First-principles data

When Ni on Si's site in 4H-SiC [P63mc] (4H polytype, charge 0, spin 1, on the hexagonal site of Si, about Cs symmetry, nucleus: Si with 4 C at 1.87 to 1.89 Å, 3.11 Å from the atom with the most spin, mean of 2 alike) is calculated with DD-PBE0 on HSE06 geometries, the net spin within the atom's Voronoi cell is 0.015 electrons.
When an iron substitutional on zirconium (FeZr) in monoclinic ZrO2 [P2_1/c, No. 14] (charge +1, spin 5/2, about C1 symmetry, nucleus: Zr with 7 O at 2.04 to 2.29 Å, 3.15 Å from the atom with the most spin) is calculated with hybrid DFT (HSE06), the net spin within the atom's Voronoi cell is 0.000 electrons, the s contribution to the site's PAW-sphere spin magnetisation is 0.002 electrons and the integrated d spin density inside the atomic PAW sphere is -0.001 electrons.
We ran PBEsol on HSE06 geometries on a complex of a hydrogen interstitial defect and a hydrogen interstitial defect (H_{i}–H_{i}) in ordered Hf0.5Zr0.5O2 [Pc, No. 7] (polar orthorhombic phase, Hf and Zr in alternate (001) planes, charge -1, spin 1/2, about C1 symmetry, nucleus: Zr with 1 H at 2.10 Å and 7 O at 2.10 to 2.37 Å, with the most spin) (remark: this charge is never the stable one) and found that its net spin within the atom's Voronoi cell is 0.198 electrons.
When a chromium substitutional on gallium (CrGa) in InGaZnO4 [P2/m, No. 10] (Ga and Zn ordered in rows, charge 0, spin 3/2, about Cs symmetry, nucleus: Cr with 5 O at 1.90 to 2.04 Å, part of the defect and with the most spin) is calculated with hybrid DFT (HSE06), the net spin within the atom's Voronoi cell is 2.818 electrons, the s contribution to the site's PAW-sphere spin magnetisation is 0.023 electrons, the Np↑ − Np↓ in the atom's PAW sphere is 0.029 electrons and the integrated d spin density inside the atomic PAW sphere is 2.768 electrons.
When a complex of indium at a substitutional site and gallium at a substitutional site (InSi–GaSi) in Si (charge -1, spin 1/2, about C3v symmetry, nucleus: Si with 3 Si at 2.33 to 2.34 Å and 1 In at 2.52 Å, 4.2 Å from the atom with the most spin, mean of 3 alike) is calculated with hybrid DFT (HSE06), the net spin within the atom's Voronoi cell is 0.031 electrons, the s contribution to the site's PAW-sphere spin magnetisation is 0.001 electrons, the Np↑ − Np↓ in the atom's PAW sphere is 0.009 electrons and the integrated d spin density inside the atomic PAW sphere is 0.002 electrons.
We ran DD-PBE0 on HSE06 geometries on a boron interstitial defect (B_{i}) in low quartz (SiO2) (charge +2, spin 1/2, about C1 symmetry, nucleus: Si with 4 O at 1.56 to 1.71 Å and 1 B at 2.33 Å, 2.33 Å from the atom with the most spin) (remark: this charge is never the stable one) and found that its net spin within the atom's Voronoi cell is 0.003 electrons.
When an arsenic substitutional on nitrogen (AsN) in beta-Si3N4 (charge -3, spin 1/2, on the N site with 3 Si at a mean 1.74 Å, about C1 symmetry, nucleus: Si with 4 N at 1.71 to 1.75 Å, 5.29 Å from the atom with the most spin) is calculated with PBEsol on HSE06 geometries (remark: this charge is never the stable one), the net spin within the atom's Voronoi cell is 0.004 electrons.
When a carbon interstitial defect (C_{i}) in GaAs (charge 0, spin 1, about Cs symmetry, nucleus: Ga with 1 C at 1.97 Å and 3 As at 2.43 to 2.54 Å, 1.97 Å from the atom with the most spin, the lower in isotropic coupling's size of 2 such) is calculated with PBEsol on HSE06 geometries, the net spin within the atom's Voronoi cell is 0.030 electrons.
When a lanthanum substitutional on hafnium (LaHf) in monoclinic HfO2 [P2_1/c, No. 14] (charge 0, spin 1/2, about C1 symmetry, nucleus: Hf with 7 O at 2.02 to 2.46 Å, 2.04 Å from the atom with the most spin) is calculated with r2SCAN on HSE06 geometries, the net spin within the atom's Voronoi cell is -0.012 electrons.
We ran hybrid DFT (HSE06) on a nickel substitutional on gallium (NiGa) in beta-Ga2O3 [C2/m, No. 12] (charge 0, spin 1/2, on the Ga site with 6 O at a mean 2.00 Å, about C1 symmetry, nucleus: Ni with 6 O at 1.89 to 2.12 Å, part of the defect and with the most spin) and found that its net spin within the atom's Voronoi cell is 0.901 electrons, its s contribution to the site's PAW-sphere spin magnetisation is 0.004 electrons, its Np↑ − Np↓ in the atom's PAW sphere is 0.001 electrons and its integrated d spin density inside the atomic PAW sphere is 0.888 electrons.
When a gallium substitutional on tin (GaSn) in tetragonal rutile SnO2 (charge 0, spin 1/2, about C2v symmetry, nucleus: Sn with 6 O at 2.05 to 2.09 Å, 4.84 Å from the atom with the most spin, mean of 4 alike) is calculated with r2SCAN on HSE06 geometries, the net spin within the atom's Voronoi cell is 0.000 electrons.
When chlorine at a substitutional site (ClC) in cubic diamond (C) (charge -2, spin 1/2, about Cs symmetry, nucleus: C with 4 C at 1.48 to 1.56 Å, 1.48 Å from the atom with the most spin, mean of 2 alike) is calculated with r2SCAN on HSE06 geometries, the net spin within the atom's Voronoi cell is -0.005 electrons.
We ran DD-PBE0 on HSE06 geometries on an oxygen divacancy (VO–VO) in HfSiO4 [I4_1/amd, No. 141] (charge +1, spin 1/2, about C2v symmetry, nucleus: Si with 2 O at 1.66 Å, with the most spin) and found that its net spin within the atom's Voronoi cell is 0.408 electrons.
We ran hybrid DFT (HSE06) on a copper substitutional on silicon (CuSi) in Si2N2O [Cmc2_1, No. 36] (charge +1, spin 2, about C1 symmetry, nucleus: Si with 1 O at 1.61 Å and 3 N at 1.71 to 1.74 Å, 3.19 Å from the atom with the most spin) and found that its net spin within the atom's Voronoi cell is -0.001 electrons, its s contribution to the site's PAW-sphere spin magnetisation is -0.004 electrons, its Np↑ − Np↓ in the atom's PAW sphere is -0.008 electrons and its integrated d spin density inside the atomic PAW sphere is 0.004 electrons.
We ran r2SCAN on HSE06 geometries on a chromium substitutional on zinc (CrZn) in ZnO (charge +2, spin 1, about C3v symmetry, nucleus: Cr with 4 O at 1.78 to 1.79 Å, part of the defect and with the most spin) and found that its net spin within the atom's Voronoi cell is 1.849 electrons.
When a missing indium atom (VIn) in InP (charge -2, spin 1/2, about C3v symmetry, nucleus: In with 4 P at 2.56 Å, 6.36 Å from the atom with the most spin, mean of 3 alike) is calculated with PBEsol on HSE06 geometries, the net spin within the atom's Voronoi cell is 0.006 electrons.
We ran hybrid DFT (HSE06) on an oxygen–indium divacancy (VO–VIn) in bixbyite In2O3 [Ia-3, No. 206] (charge 0, spin 1/2, on the In site with 6 O at a mean 2.19 Å, about C1 symmetry, nucleus: In with 6 O at 2.05 to 2.28 Å, 2.28 Å from the atom with the most spin) (remark: this charge is never the stable one) and found that its net spin within the atom's Voronoi cell is -0.005 electrons, its s contribution to the site's PAW-sphere spin magnetisation is -0.002 electrons, its Np↑ − Np↓ in the atom's PAW sphere is -0.005 electrons and its integrated d spin density inside the atomic PAW sphere is -0.001 electrons.
When a native silicon interstitial (Si_{i}) in zinc-blende Si0.5Ge0.5 (an ordered alloy, charge -1, spin 1/2, about C1 symmetry, nucleus: Si with 4 Si at 2.35 to 2.46 Å and 1 Ge at 2.53 Å, part of the defect, 2.53 Å from the atom with the most spin) is calculated with hybrid DFT (HSE06) (remark: the state is in doubt; probably depends on the cell's size), the net spin within the atom's Voronoi cell is 0.031 electrons, the s contribution to the site's PAW-sphere spin magnetisation is -0.003 electrons, the Np↑ − Np↓ in the atom's PAW sphere is -0.007 electrons and the integrated d spin density inside the atomic PAW sphere is 0.011 electrons.
When C on Al's site next to N on O's site in α-Al2O3 [R-3c] (charge -1, spin 1/2, about C1 symmetry, nucleus: Al with 6 O at 1.75 to 2.13 Å, 3.12 Å from the atom with the most spin) is calculated with r2SCAN on HSE06 geometries (remark: this charge is never the stable one), the net spin within the atom's Voronoi cell is 0.008 electrons.